Calculated properties

| compound | symmetry | theory | result |
|---|---|---|---|
| As4S3 | Pnma | r2SCAN+D3 | static permittivity that screens a point charge 6.1 |
| Fe2Zn | P-3m1 | r2SCAN meta-GGA | energy of formation 0.03 eV/atom |